GaS in R-3m, sheet, 3 layers / PBE+D3(BJ) / cleaving energy: 0.31 J m⁻²
1T-stannic selenide in P-3m1, 2D sheet, 5-layer / PBE+D3(BJ) / cleaving energy: 0.39 J m⁻²
Bi2Sb4Te9 in C2/m, sheet, 1 layer / PBE+D3(BJ) / cleaving energy: 0.45 J m⁻²
epsilon-indium(II) selenide, 2D sheet, 1 monolayer / PBE+D3(BJ) / cleaving energy: 0.30 J m⁻²
Ni2SeTe in P4mm, 2D sheet, 1 monolayer / PBE+D3(BJ) / cleaving energy: 0.98 J m⁻²
PbBr2 (plumbous bromide) in Cmce, 2D sheet, 3-layer / LDA / cleaving energy: 0.12 J m⁻²
NbS2Cl2 in C2/m, sheet, 1 layer / PET-MAD-S 1.6+D3(BJ) (machine-learned potential) / cleaving energy: 0.29 J m⁻²
HfSn2S5Se in Cm, 2D sheet, 2-layer / PET-OMAD-S+D3(BJ) (machine-learned potential) / cleaving energy: 0.55 J m⁻²